{"compound": "Cu on Ga's site near the interface of amorphous HfO2 on amorphous InGaZnO4", "system": "3.1 Å into the amorphous InGaZnO4 from interface 1", "method": "HISS", "remark": "one site in one model; shallow levels aren't counted", "stable charge with the Fermi level at the VBM of amorphous InGaZnO4 [e]": 0.00, "stable charge with the Fermi level at the CBM of amorphous InGaZnO4 [e]": -1}